Simulation summary

CuSnTeO6 (C2/c) was studied in r2SCAN+U, where its electric field gradient V_zz at Cu equals -20.5 ×10²¹ V/m², its Cu quadrupolar asymmetry parameter η_Q equals 0.69, its magnitude of C_Q(Cu) equals 109 MHz, its Cu NQR frequency ν_NQR (highest line) equals 58.7 MHz, its electric field gradient V_zz at Sn equals 10.6 ×10²¹ V/m² and its Sn quadrupolar asymmetry parameter η_Q equals 0.95.

PuP2O7 (Pa-3) was studied in r2SCAN+U, where its magnetization equals 0.27 T.

Co3CuSb12 (R-3) was studied in r2SCAN meta-GGA, where its E_f equals -0.06 eV per atom.

Within r2SCAN+U, PbLaCoSbO6 (Pc) is found to have an electric field gradient V_zz at Pb of -11.8 ×10²¹ V/m², a Pb quadrupolar asymmetry parameter η_Q of 0.68, an electric field gradient V_zz at La of -11.2 ×10²¹ V/m², a La quadrupolar asymmetry parameter η_Q of 0.30, a magnitude of C_Q(La) of 56.0 MHz and a La NQR frequency ν_NQR (highest line) of 11.9 MHz.